Simulation summary

intermetallic AlYGaSn (Pmmm, #47) was studied in PBEsol, where its volume per atom equals 20.9 Å³/atom.